Calculated properties

KIrSe2 (R-3m) was studied in DFT (PBEsol), where its formation energy equals -0.6 eV per atom.